CaPbPd (P-62m), (11-21) face by RPBE → adsorption energy of H by RPBE -0.20 eV, adsorption energy of CO by RPBE -0.87 eV, adsorption energy of H less that of CO by RPBE 0.67 eV
La7Pd3 (P63mc), (10-10) face by RPBE → adsorption energy of H by RPBE -0.619 eV, adsorption energy of CO by RPBE -2.65 eV, adsorption energy of H less that of CO by RPBE 2.03 eV
C49 Si2Zr, (021) face by RPBE → adsorption energy of H by RPBE -0.45 eV
ScZrSb (I4/mmm), (001) surface by RPBE → adsorption energy of H by RPBE 0.08 eV, adsorption energy of Cl by RPBE -2.15 eV, adsorption energy of H less that of Cl by RPBE 2.23 eV
CdAlAsSe (R3m), (11-20) surface by RPBE (remark: relaxed again to a volume 10% larger than its try's) → adsorption energy of H by RPBE 0.66 eV
NbTa7 (I4/mmm) by RPBE → adsorption energy of H by RPBE -0.87 eV, adsorption energy of OH by RPBE -1.648 eV, adsorption energy of H less that of OH by RPBE 0.78 eV
AuGa3Nd (I4mm), (112) face by RPBE → adsorption energy of H by RPBE -0.01 eV
nine-layer rhombohedral BaO3Ru, (10-11) face by RPBE → adsorption energy of H by RPBE -0.62 eV, adsorption energy of CH3 by RPBE 0.45 eV, adsorption energy of H less that of CH3 by RPBE -1.06 eV
Co2AlSi2 (P-3m1), (11-20) surface by RPBE → adsorption energy of H by RPBE -0.39 eV, adsorption energy of CO by RPBE -1.62 eV, adsorption energy of H less that of CO by RPBE 1.24 eV
Ge5Rh3Sr2 (Ibam), (010) face by RPBE → adsorption energy of H by RPBE -0.059 eV, adsorption energy of CO by RPBE -0.95 eV, adsorption energy of H less that of CO by RPBE 0.89 eV
PuRuB2 (Pnma), (101) surface by RPBE → adsorption energy of H by RPBE -0.74 eV, adsorption energy of S by RPBE -2.34 eV, adsorption energy of H less that of S by RPBE 1.61 eV
Ag5InSn (P21/m), slab: large by RPBE (remark: relaxed again to a volume 8% larger than its try's) → adsorption energy of H by RPBE 0.347 eV, adsorption energy of CO by RPBE 0.05 eV, adsorption energy of H less that of CO by RPBE 0.30 eV
HfNi2Si (Pnma), (101) face, slab: large by RPBE → adsorption energy of H by RPBE -0.453 eV, adsorption energy of CO by RPBE -1.45 eV, adsorption energy of H less that of CO by RPBE 0.99 eV
rhombohedral Ir3Te8, (10-11) face by RPBE → adsorption energy of H by RPBE -0.62 eV, adsorption energy of O by RPBE 1.46 eV, adsorption energy of H less that of O by RPBE -2.08 eV
Pt2Si3 (P63/mmc), (0001) face, slab: large by RPBE → adsorption energy of H by RPBE -0.46 eV
Fe2Ge2Ho (I4/mmm), (103) face by RPBE → adsorption energy of H by RPBE 0.20 eV, adsorption energy of OH by RPBE -0.57 eV, adsorption energy of H less that of OH by RPBE 0.77 eV
BaGa3Ru (Pm-3m), (100) face by RPBE → adsorption energy of H by RPBE -0.289 eV, adsorption energy of CO by RPBE -1.64 eV, adsorption energy of H less that of CO by RPBE 1.35 eV
Cu2La (P6/mmm), (10-11) face by RPBE → adsorption energy of H by RPBE -0.498 eV
HfNTi (P4/nmm), (001) face, slab: large by RPBE → adsorption energy of H by RPBE -0.692 eV
AsCoMo (Pnma), (100) face by RPBE → adsorption energy of H by RPBE -0.46 eV, adsorption energy of OH by RPBE -0.738 eV, adsorption energy of H less that of OH by RPBE 0.28 eV
N2ScTi2 (Immm), (103) face by RPBE → adsorption energy of H by RPBE -0.74 eV, adsorption energy of OH by RPBE -1.875 eV, adsorption energy of H less that of OH by RPBE 1.14 eV
IrNiSi (Pnma), (210) face by RPBE → adsorption energy of H by RPBE -0.492 eV
Nb3Ni (Pm-3n), (111) surface by RPBE → adsorption energy of H by RPBE -1.01 eV, adsorption energy of OH by RPBE -1.80 eV, adsorption energy of H less that of OH by RPBE 0.78 eV
Pd13Te2 (P-1), (010) face by RPBE → adsorption energy of H by RPBE -0.45 eV, adsorption energy of OOH by RPBE 3.87 eV, adsorption energy of H less that of OOH by RPBE -4.32 eV
LaPtSn2 (Immm), (105) surface by RPBE → adsorption energy of H by RPBE 0.07 eV
MoNTa (P4/nmm), (001) face by RPBE → adsorption energy of H by RPBE -0.30 eV
SeTeZr (P3m1), (11-20) face by RPBE → adsorption energy of H by RPBE 0.57 eV
Ag, (111) face by RPBE (remark: relaxed again to a volume 10% larger than its try's) → adsorption energy of H by RPBE 0.36 eV
Y2Zn3Ge (Pmc21), (011) surface by RPBE → adsorption energy of H by RPBE -0.59 eV, adsorption energy of NH2 by RPBE -0.89 eV, adsorption energy of H less that of NH2 by RPBE 0.30 eV
Ta3Nb2B6 (Cmmm), (010) surface, slab: large by RPBE → adsorption energy of H by RPBE -0.995 eV
PtSc2Si (Amm2), (001) face by RPBE → adsorption energy of H by RPBE -0.48 eV
AlCuSTe (Cc), (010) face by RPBE → adsorption energy of H by RPBE 0.59 eV